Simulation summary

* Mo8WNb2 (0 0 1) surface [C2/m], 13.6 Å thick film: HSE06 hybrid DFT calculated band gap 0.00 eV
* ordered Cd0.2Zn0.8O [I-4m2], Ga_Cd center, on 1 of 5 sublattice sites: r2SCAN+rVV10 substitution energy -1.66 eV